First-principles data

| Compound | Space group | System | Functional | Remark | Result |
|---|---|---|---|---|---|
| bare monoclinic ZrO2(-111) | - | C atom (bonded to 3 H and C; one of 4 alike) of intact adsorbed Si(OEt)4, coverage 0.75 per nm² | HSE06 ΔSCF on r2SCAN+rVV10 geometries | not checked against measurements | core-level C 1s binding-energy shift relative to C bonded to 3 H and C in gaseous Si(OEt)4 -0.16 eV |
| 4H-silicon carbide | P6$_3$mc | H interstitial neighboring a Si antisite on the C site, C(h) site, total magnetization 0 μ_B (q = +1) and 1 μ_B (q = 0), metastable structure at q = +1 | r²SCAN | one charge is never the lowest (negative U); this method missed its lab check | trap level E$_t$ − E$_v$ (+1/0) 1.59 eV; trap depth E$_c$ − E$_t$ (+1/0) 1.02 eV |
| Cl/Ge(001)-(2×1), Cl-covered everywhere but the reaction site | - | reaction I* + H* → HI(g) (recombinative desorption) at the two atoms of one dimer (Ge-I and Ge-H), 2.56 nm² surface cell | HSE06-D3(BJ)//r2SCAN+rVV10 | r2SCAN+rVV10 missed its lab check on barriers; the saddle covers only part of the step | forward activation energy 1.52 eV; reverse barrier from the adsorbed products 0.21 eV; overall energy barrier including desorption (largest rise from any state to a later one) 2.36 eV |
| I* + H$_2$O* → OH* + HI* on Al-terminated NiAl(100) | - | - | harmonic transition-state theory on rev-vdW-DF2 | this method missed its lab check on barriers; no saddle was found on the path | log10 of the reverse rate constant in s⁻¹ at 300 °C, per site at unit coverages 13.0 |
| aqueous [Rh(C3H4N2)(H2O)5]³⁺ | - | octahedral, singlet, ligand bound by 1 ring N, protonated at ring N; ligand, in any protonation state: pyrazole | B3LYP-D4/C-PCM with 12 explicit outer waters | - | Rh–N(ligand ring) bond length (mean) 2.002 Å; d$_{avg}$(Rh–OH₂) 2.054 Å; number of H-bonds donated by the solute to the outer waters 10; number of hydrogen bonds accepted from outer-sphere water molecules 1 |
| Fe_6 cluster on monolayer MoTe$_2$ | - | adsorption only, no surface reaction | r2SCAN+rVV10 | this method missed its lab check; a larger cell may hold a lower, longer shape; the flat form isn't level | heaped or upright minus flat-lying energy difference -0.66 eV |
| GaAs:Y (F-43m, N_Y = 6.9×10²⁰ cm⁻³, 3.12% of Ga sites) | - | periodic dopants in charge state q = 0, undoped lattice parameters from r2SCAN | r²SCAN | not checked against measurements | calculated change in E$_g$ due only to the lattice strain from the dopants -0.120 eV |
| reaction Ru(chd)(CO)3* → Ru(cyclo[CH2CHCHCHCHCH])(CO)3* + H* on Ru/Si-terminated CsCl-type RuSi(110) | - | chd: 1,3-cyclohexadiene | optB88-vdW//rev-vdW-DF2 | this method puts whole depositions too far uphill; an adsorbate's ring lies on the surface, and has nearly left its metal | reaction energy with each species adsorbed separately 0.16 eV |
| regular Si atom (as a self-trapping site) near the interface of SiO2 on Si3N4 | - | 4-coordinated site (all N) in amorphous Si$_3$N$_4$, 2.4 Å away from interface 1 | TASK | one site in one model; the glass itself may hold the carrier; the same calculation in HSE06 missed its lab check | thermodynamic transition level ε(-1/-2) relative to the valence band maximum of amorphous Si$_3$N$_4$ 3.89 eV |
| α-cristobalite SiO2(101) with 4.9 single silanols per nm² | - | reaction O-BCl(OH)* + H2O → O-B(OH)2* + HCl (co-reactant's ligand exchange; following O-H* + BCl3 → O-BCl2* + HCl and then O-BCl2* + H2O → O-BCl(OH)* + HCl; the grafted B is bonded to one O of the surface), 1.63 nm² cell | HSE06-D3(BJ)//r2SCAN+rVV10 with a ωB97M-V cluster correction | not checked against measurements | initial-state adsorption energy ΔE$_{ads}$ (negative if energetically favourable) -0.74 eV; ΔE$_{rxn}$ (separated reactants → separated products) -0.41 eV; reaction energy from isolated reactants to adsorbed products (before desorption) -0.76 eV; desorption energy of the gas-phase product 0.35 eV |
| Si(111), with one OH on each top Si atom | - | ordered monolayer of the aminosilane C14H16F17NSi (O-H* + R-SiMe2(NMe2) → O-SiMe2R* + HNMe2, R = 1H,1H,2H,2H-perfluorodecyl), packing density 3.13 molecules/nm², 2 per supercell | rev-vdW-DF2 | this kind of calculation missed its lab check | ML thickness (top atom of uncoated substrate to top atom of film, leaving out H) 13.8 Å |
| Al(acac)(CH$_3$)$_2$* = Al(CH$_3$)$_2$* + acac* over Mo(111) | - | acac: acetylacetonate | r2SCAN+rVV10//rev-vdW-DF2 | the same calculation in rev-vdW-DF2 missed its lab check | forward barrier E$_a$,fwd, referenced to the adsorbed reactant 0.63 eV |
| Ga$_2$O$_3$ in the amorphous phase | - | Ga atom (bonded to 5 O; 2.59 Å from the defect) at interstitial H (charge -1; as a hydroxyl; nearest metals Ga at 2.4 Å, Ga at 2.4 Å, Ga at 2.6 Å, Ga at 2.6 Å and Ga at 2.6 Å) | HSE06 on r2SCAN geometries | such values missed their lab check; a learned potential made the glass; metals trap two of the electrons; includes a lasting rearrangement of the glass | ⁷¹Ga quadrupolar coupling constant C_Q 15.2 MHz |
| m-ZrO$_2$($\bar{1}$11) fluorinated to 18.0 F per nm² | - | reaction Zr(C2H5)3* + F* → Zr vacancy + ZrF(C2H5)3(g) at a top Zr atom (originally bonded to 6 F; already out on the surface, 6.4 Å from its lattice site), rebuilt surface, 1.33 nm² simulation cell | rev-vdW-DF2//r2SCAN+rVV10 | not checked against measurements; the last uptake includes an O atom's return to its site; the surface has many rebuilt forms, and lower ones may exist; the surface is metastable, as it has a lower form | energy to desorb the etch product 2.02 eV |
| amorphous ternary oxide containing indium and zinc in a mole ratio of 2 to 1 | - | Zn atom (bonded to 4 O; 2.69 Å from the defect) at interstitial H (charge -1; as a hydroxyl; nearest metals Zn at 2.5 Å, In at 2.6 Å, In at 2.6 Å, Zn at 2.7 Å and In at 2.9 Å) | r²SCAN | not checked against measurements; a learned potential made the glass; it may ionize in a larger cell; metals trap two of the electrons, and in HSE06 such forms are almost never as stable as charge +1; includes a lasting rearrangement of the glass; without the cell's charged background, about 0.2 eV higher per unit of positive charge; with the core hole its sign may differ | initial-state Zn 1s core-level binding energy shift relative to the Zn average in the defect-free film 0.06 eV; defect-induced initial-state shift in the Zn 1s binding energy of the same atom 0.26 eV |
| Al$_3$InAs$_4$ | P$\bar{4}$3m | Zr substituting for In, ordered phase of the alloy | DD-RSH-CAM | a lower state may be missing; a charge may not be stable; a further charge may be stable; this method missed its lab check | lowest value of q among the stable charge states -1 e |
| hydroxylated hexagonal La2O3(0001), with 10.0 OH per nm² | - | C atom (in C2H5Zn; bonded to 2 H, C and Zn) of the adsorbed product of the step O-H* + ZnEt2 → O-ZnEt* + C2H6, coverage 0.83 per nm² | HSE06 ΔSCF on r2SCAN+rVV10 geometries | its lab check passed, but had no case like this; one of several forms of this termination; the surface is metastable, as it has a lower form; the product may have lower forms; a little less sure, as it converged slowly | C 1s core-level binding energy (CLBE, from the surface's pre-adsorption vacuum level, aligned to one measured peak) 287.48 eV |
| pre-reactive complex for the protonolysis reaction Nb(CH$_3$)$_3$Cl$_2$ + N$_2$H$_4$ → Nb(NH$_2$NH)(CH$_3$)$_3$Cl + HCl in the gas phase | - | spin-zero state | PBE0-D3(BJ)//ωB97X-D3(BJ) | not checked against measurements | enthalpy change from the free reactants at 298 K -56.3 kJ/mol |
| gaseous TeMe(NEt2) | - | name: (diethylamido)(methyl)tellurium | ωB97M-V//ωB97X-D3(BJ) | - | Te 5p weight in the excess-electron MO of the fragmented anion 92 %; RMS radius of the excess-electron orbital in the fragmented anion 1.9 Å |
| GaN(10-10), with one NH2 on each top Ga and one H on each top N | - | surface N atom (bonded to H and Ga, and to Hf of the adsorbate; level with the adsorbate-free surface's top heavy atom) beside the adsorbed product of the step N-H* + Hf(NMe2)4 → N-Hf(NMe2)3* + HNMe2, coverage 1.01 per nm² | r2SCAN on r2SCAN+rVV10 geometries | the product may have lower forms | Q$_{Bader}$ of N (ground state) -1.54 e; Q$_{Bader}$ of N (final state, incl. core-hole charge) -1.31 e |
| the aqueous reaction Cl2 + Si(OH)2(SiH3)2 → SiCl(OH)2(SiH3) + SiH3Cl | - | undissociated molecules at 1 mol/L in pure water, no explicit solvent | PBE0-D3(BJ)/SMD//B3LYP-D4 | checked against only a few measurements | Gibbs free energy of reaction at 25 °C -378.1 kJ/mol |
| Ti(CH$_3$)Cl$_3$* + H* → TiCl$_3$* + CH$_4$* on Al-terminated Al$_3$Ti(110) with a H precoverage of 17.1 per nm² | - | surface cell area 1.4 nm² | harmonic transition-state theory on rev-vdW-DF2 | this method missed its lab check on clean surfaces' barriers; the layer rearranges into a higher form than its reference, and a lower one may exist; the search may have missed a lower arrangement of the layer; may be too fast, as any rise to the separated fragments isn't counted | base-10 logarithm of the per-site forward rate constant in s⁻¹ at 200 °C and unit coverages 5.9; base-10 logarithm of the per-site forward rate constant in s⁻¹ at 300 °C and unit coverages 6.9; base-10 logarithm of the per-site forward rate constant in s⁻¹ at 400 °C and unit coverages 7.5 |
| β-ZrF4(100) | - | ligand transfer F* + TiCl4 → Cl* + TiFCl3, which hands Cl to a top Zr atom (originally bonded to 6 F; already with 2 Cl in place of as many F), 1.54 nm² cell | transition-state theory on rev-vdW-DF2//r2SCAN+rVV10 | r2SCAN+rVV10 missed its lab check on barriers; a higher saddle may lie on the way; other bonds change too; the barrier may be largely the molecule's release from another site; the products lie above the transition state; the saddle may be that of another motion | log10(rate/s⁻¹) per free site, from the gas at 1 Torr and 150 °C 0.1; log10(rate/s⁻¹) per free site, from the gas at 1 Torr and 250 °C 0.1; log10(rate/s⁻¹) per free site, from the gas at 1 Torr and 350 °C 0.0; base-10 logarithm of the forward rate constant in s⁻¹ at 150 °C, with the adsorbed state as the initial state 7.6; base-10 logarithm of the forward rate constant in s⁻¹ at 250 °C, with the adsorbed state as the initial state 8.5; base-10 logarithm of the forward rate constant in s⁻¹ at 350 °C, with the adsorbed state as the initial state 9.1 |
| amorphous In-Ga-Zn oxide (In:Ga:Zn = 2:3:1) | - | In atom (with a share of the trapped electrons; neighbours O at 2.17, 2.21, 2.22, 2.23 and 2.30 Å; nearest metal Ga at 2.84 Å; 1.88 Å from the defect) at an O vacancy (charge 0; the missing O was bonded to 1 In and 2 Ga; nearest metals Ga at 1.5 Å, In at 1.9 Å, Ga at 2.4 Å, Ga at 3.3 Å and Ga at 3.7 Å) | HSE06 on r2SCAN geometries | such values missed their lab check, which had only other elements; a learned potential made the glass; the sign means little, as η is near 1 | ¹¹⁵In quadrupole coupling C_Q (eQV_zz/h) 100 MHz; electric field gradient asymmetry parameter 0.97 |
| amorphous ternary oxide containing gallium and zinc in a mole ratio of 2 to 1 | - | O atom (bonded to 2 Ga and 1 Zn; 2.92 Å from the defect) at an O vacancy holding one H (charge +1; as H on metal; the missing O was bonded to 3 Ga; nearest metals Ga at 1.6 Å, Ga at 2.2 Å, Ga at 2.7 Å, Zn at 3.2 Å and Ga at 3.5 Å) | LAK on r2SCAN geometries | such values missed their lab check; a learned potential made the glass | ¹⁷O C_Q 4.68 MHz |
| aluminum nitride (AlN) | - | N interstitial neighboring Si substituting for Al, charge -1, spin 1/2, about C1 symmetry, nucleus: Al with 4 N at 1.89 to 1.93 Å, 2.7 Å from the atom with the most spin | PBEsol on HSE06 geometries | this charge is never the stable one; the isotropic part lacks core polarization | ²⁷Al Fermi contact coupling A$_{iso}$ 4.87 MHz; axial part b of the aluminum-27 hyperfine interaction (A∥ = A$_{iso}$ + 2b) 5.67 MHz |
| cubic ZnS (F-43m) with Ga on 6.25% of the Zn sites (1.6×10²¹ cm⁻³) | - | periodic array of neutral dopants, at the undoped r2SCAN lattice, no spin-orbit coupling | r²SCAN | not checked against measurements; its carriers are neither clearly free nor bound | mean energy of the minority-spin Ga s level in the conduction band (above the valence band edge) 3.13 eV; bottom of the minority-spin Ga s level in the conduction band (above the valence band edge) 2.98 eV; top of the minority-spin Ga s level in the conduction band (above the valence band edge) 3.19 eV; filling of the minority-spin Ga s level in the conduction band 0.0 %; share on Ga of the minority-spin Ga s level in the conduction band 39 % |
| gallium arsenide (GaAs) | - | O substituting for As neighboring an As antisite on the Ga site, charge 0, spin 1/2, about C3v symmetry, nucleus: As with 3 Ga at 2.45 to 2.48 Å and 1 As at 2.49 Å, 2.49 Å from the atom with the most spin, mean of 3 alike | HSE06 | this charge is never the stable one; the cell is far too small for this state | ⁷⁵As nuclear quadrupole coupling constant 107 MHz; asymmetry parameter η 0.05; spin-up minus spin-down electron count in the atom's Voronoi cell 0.034 electrons; N$_s$↑ − N$_s$↓ in the atom's PAW sphere 0.005 electrons; p-projected spin magnetization within the atom's PAW sphere 0.011 electrons; d contribution to the site's PAW-sphere spin magnetisation 0.001 electrons |
| gas-phase dissociative ionization e⁻ + GeH3(NEt2) → GeH2(NEt2)⁺ + H + 2 e⁻ | - | - | CCSD(T)//ωB97X-D3(BJ) | not checked against measurements | thermodynamic energy threshold E$_{thr}$ at 0 K 9.61 eV |
| gaseous Ni(acac)(CH3) | - | acac: acetylacetonate | r2SCAN-D4//ωB97X-D3(BJ) | the singlet is spin-contaminated, so the true gap may be twice this | E$_S$ − E$_T$ 22.9 kJ/mol |
| gas-phase dissociative ionization e⁻ + Y(OEt)3 → Y(OEt)2 + OEt⁺ (rearranged) + 2 e⁻ | - | - | PBE0-D3(BJ)//ωB97X-D3(BJ) | not checked against measurements | thermodynamic energy threshold E$_{thr}$ at 0 K 10.85 eV |
| gas-phase dissociative electron attachment e⁻ + SiMe3(OiPr) → SiMe3 + OiPr⁻ | - | - | CCSD(T)//ωB97X-D3(BJ) | not checked against measurements | thermodynamic energy threshold E$_{thr}$ at 0 K 3.37 eV |